With DFT-PBE, we obtain for Al3InBP5 (space group Cm) (remark: doubtful: the cell and its end members may not have kept one structure) a ΔE_mix vs. Cm In4BP5 and Cm Al4BP5 of 6.318 meV atom⁻¹.